Calculated properties

r2SCAN+D3(BJ) run on Nb2Mo3Se10 [Cm], at 3 GPa finished: d_max from Mo to its first coordination shell = 2.543 angstrom, volume strain εV = -5.470 %
r2SCAN meta-GGA run on Ca3MgMo4O16 [C2, #5], +4.5% shear, axes [001] and [010] (remark: doubtful: a label or description may not fit the structure that was computed) finished: d_max from Mo to its first coordination shell = 2.282 angstrom
r2SCAN meta-GGA run on Fe9Mo3Co2 [Amm2, #38], under 10 GPa (remark: doubtful) finished: d_max from Mo to its first coordination shell = 2.886 angstrom, volume strain εV = -4.360 %
r2SCAN meta-GGA run on W5Mo [C2/m, #12], under biaxial strain of +2.4% in the (100) plane finished: d_max from Mo to its first coordination shell = 2.776 angstrom, strain component in the direction normal to (100) = -1.561 %